[LDA on r2SCAN+rVV10 geometries] free-standing (210) slab of antipolar orthorhombic (Pbca) ZrO2 with 8 cation layers, H2O adsorbed on both surfaces at 3 per 74 Å² each, indexed to lattice parameters 10.1, 5.3 and 5.1 Å (remark: the same calculation in r2SCAN+rVV10 missed its lab check): surface energy (mean of both faces, relative to the crystal and free H2O at 0 K) = 0.43 J/m², energy of adsorption on the initially bare film, per H2O (negative when energetically favoured) = -1.956 eV
[PBEsol on r2SCAN+rVV10 geometries] isolated slab with 5 metal-atom layers built from bulk non-polar Pbcn HfO2 in the (111) orientation, H2O adsorbed on both surfaces at 2 per 48 Å² each, indexed to lattice parameters 4.9, 5.7 and 5.2 Å (remark: the same calculation in r2SCAN+rVV10 missed its lab check; it may have no barrier to the lower form; only metastable): surface energy (mean of both faces, relative to the crystal and free H2O at 0 K) = 0.15 J/m²